CsNaMg2As2 (P4mm) by r²SCAN → electron effective mass 0.18 m_e
InGa2Al3As4BiSb (Cm) by r²SCAN (remark: doubtful: the gap is so narrow that the bands may be inverted) → electron effective mass 0.07 m_e
Sc2Se2Te (Immm) by r²SCAN → electron effective mass 0.60 m_e
Cs2AcLaS3O (Pm) by GGA-PBEsol → electron effective mass 0.64 m_e
Mg2BN2I (C2/c) by WC → electron effective mass 0.28 m_e
Cs2OsO2F4 (C2/m) by GGA-PBEsol (remark: doubtful) → electron effective mass 3.77 m_e
CsK2Ag3Sb2 (R-3m) by r2SCAN-L → electron effective mass 0.29 m_e
Zr2TiS3Se3 (R3) by rVV10 (remark: doubtful: the gap is so narrow that the bands may be inverted) → electron effective mass 0.66 m_e
LiNaMoSe4 (I-4) by r²SCAN → electron effective mass 1.16 m_e
ordered Hg0.2Mg0.8S0.2Se0.8 (R3m) by SOGGA → electron effective mass 0.12 m_e
Ba3CdN2O (P4/mmm) by OFR2 → electron effective mass 0.51 m_e
InGaB3N5 (Cm) by r2SCAN+SOC (remark: doubtful) → electron effective mass 0.55 m_e
ordered Ca2AsCl0.5Br0.5 (P2/m) by HSE (remark: doubtful) → electron effective mass 0.36 m_e
Na4GaI5 (I4/m) by HSE → electron effective mass 0.36 m_e
K2Na2Cu4TeSe3 (Cm) by r²SCAN → electron effective mass 0.11 m_e
Na2CdGeS4 (I-42m) by GGA-PBEsol → electron effective mass 0.49 m_e
Ag2HgSnS2TeSe (P1) by HLE17 → electron effective mass 0.10 m_e
InGaF6 (R-3) by LDA → electron effective mass 0.75 m_e
Ba2SiF8 (C2/m) by r2SCAN+D3(BJ) → electron effective mass 0.60 m_e
ordered AlAs0.2Sb0.8 (Imm2) by GGA-PBEsol → electron effective mass 0.37 m_e
GaAl2P2N (Imm2) by GGA-PBEsol → electron effective mass 0.21 m_e
CuCNTe (R3m) by GGA-PBEsol → electron effective mass 0.67 m_e
ordered In0.4Al0.6P (I-4m2) by GGA-PBEsol → electron effective mass 0.37 m_e
K2NaSbO4 (I-4) by LDA (remark: doubtful: it relaxed to a cell whose proportions differ from the given one's by over 8%) → electron effective mass 0.47 m_e